First-principles data

Hf₃ZrS₂Se₆ (P3m1), neutral missing selenium atom (VSe) (site 6 of 6), 36-atom supercell
functional: r2SCAN+D3(BJ)
calculated largest Eg near the Fermi energy: 0.526 eV
calculated ε(lowest unoccupied) − ε(highest occupied): 0.000 eV

Al₄PAsSb₂ (R3m), germanium substituting for aluminum (GeAl) (next to 1 As and 3 P), substitution level 1/16
functional: DFT-LDA
remark: doubtful
total magnetization of the cell: 0.333 Bohr magnetons
maximum spin magnetic moment on a single atom: 0.039 Bohr magnetons

Pb3CdSe3Te (R3m), neutral Pb-on-Te antisite, 32-atom cell
functional: r²SCAN
maximum spin magnetic moment on a single atom: 0.388 Bohr magnetons

MgPtIn (F-43m), (110) surface, 11.1 Å film
functional: mBEEF
density of states N(E) averaged over approximately EF ± 0.2 eV: 0.474 states/eV per atom